DFT results

## monoclinic ordered Al₀.₂₅Ga₀.₇₅P₀.₂₅Sb₀.₆₂₅As₀.₁₂₅ [Cm]
r²SCAN results
mean Ga-site bond distance (CN = 4): 2.557 angstrom

## Ga4Sb3PS4 [Cm]
GGA-PBEsol results
mean Ga-site bond distance (CN = 4): 2.415 angstrom